Simulation summary

Formula; Symmetry; Theory; Reciprocal of the direction-averaged inverse hole effective mass [m_e]; Hill shear modulus [GPa]; E_VRH [GPa]; Isotropic Poisson ratio (VRH); Polycrystalline longitudinal sound velocity [km/s]
BaSnS₂; Pm; DFT (PBEsol); 0.281; 22.46; 57.09; 0.271; 3.809